Simulation summary

compound; system; theory; remark; result
bare C54-TiSi2(001); Cl atom (bonded to Ti of the surface) of reacted SiHCl3 (split into Cl2HSi (on Si and Ti) and Cl (on Ti)), coverage 0.64 per nm²; r2SCAN+rVV10; "the thin slab distorts; the surface is metastable, as it has a lower form; other products may be lower"; "interatomic distance of the Cl-Ti bond (adsorbate to substrate) 2.29 angstrom; z coordinate relative to the highest non-hydrogen atom of the slab without adsorbate 2.4 angstrom"
(110) surface of molybdenum with a 2×1 superstructure of oxygen in threefold hollows at half-monolayer coverage; Cl atom (bonded to Ti, and to 3 Mo of the surface) of intact adsorbed TiCl4, coverage 0.89 per nm²; r2SCAN+rVV10; "partly dissociated, with a bond stretched by over 18%; at best metastable, as a reacted form is lower"; "d(Cl–Ti) 2.69 angstrom; distance from Cl to the nearest surface Mo atom 2.60 angstrom; max. Cl-Mo bond length (adsorbate-substrate) 2.86 angstrom; z coordinate relative to the highest non-hydrogen atom of the slab without adsorbate 1.0 angstrom"
bare α-Al2O3(0001); Cl atom (bonded to Ti) of intact adsorbed TiCl4, coverage 0.73 per nm²; r2SCAN+rVV10; partly dissociated, with a bond stretched by over 18%; "d(Cl–Ti) 2.28 angstrom; z coordinate relative to the highest non-hydrogen atom of the slab without adsorbate 2.5 angstrom"
Ru(0001) with one hcp-bound O atom per four top-layer Ru atoms (2×2 periodicity); "Cl atom (in Cl3Ti; bonded to Ti, and to Ru of the surface; one of 2 alike) of reacted TiCl4 (split into Cl3Ti (on O and Ru) and Cl (on Ru)), coverage 0.99 per nm²"; r2SCAN+rVV10; other products may be lower; "d(Cl–Ti) 2.47 angstrom; interatomic distance of the Cl-Ru bond (adsorbate to substrate) 2.44 angstrom; z coordinate relative to the highest non-hydrogen atom of the slab without adsorbate 1.2 angstrom"